First-principles data

Ba$_{4}$IrAuI$_{2}$ (P2/m), Mössbauer signal from 197Au nuclei by r2SCAN+rVV10 → QS(Au) 1.40 mm/s, EFG V$_{zz}$ (Au) 12.0 ×10²¹ V/m², EFG asymmetry parameter η at the Au site 0.78